DFT results

Rb2Hg2PdI8 [C2/m]; DD-r2SCANH with spin-orbit coupling; calculated band gap: 2.45 eV
CsY18N18 [P4/mmm]; r2SCAN+rVV10; cell volume per atom: 16.9 Å^3/atom
barium disulfide [P6_3/mmc]; HSE06+D3; E_f: -1.51 eV/atom
Sr3Al2N4 [Pnna]; HSE; calculated band gap: 3.06 eV
TaMo4C5 [P6_3/mmc]; GGA-PBEsol; net spin moment: 0.00 μ_B/atom
Ba2Ta2O7 [Immm]; r²SCAN; cell volume per atom: 14.9 Å^3/atom
LuMoO3 [Pnma]; r²SCAN; cell volume per atom: 11.8 Å^3/atom
P20S3 [Pc]; r2SCAN+rVV10; net spin moment: 0.00 μ_B/atom